| crystal | symmetry | theory | remark | top optical phonon [cm-1] |
|---|---|---|---|---|
| Ti2TaMo3 | No. 99 | HSE06 | without LO-TO splitting | 281 |
| Zr2N2O | No. 139 | SevenNet-l3i5 (machine-learned potential) | without LO-TO splitting | 727 |